Simulation summary

At the rev-vdW-DF2 level, the reaction N2H4* → 2 NH2* on Rh(111) precovered with 2.5 Me-amd per nm² (1.57 nm² cell, Me-amd: N,N'-dimethylacetamidinate) (remark: this method missed its lab check on clean surfaces' barriers) shows a forward activation barrier from the adsorbed reactant of 0.55 eV and an Ea of the reverse step, with the products adsorbed apart as the reference of 1.85 eV.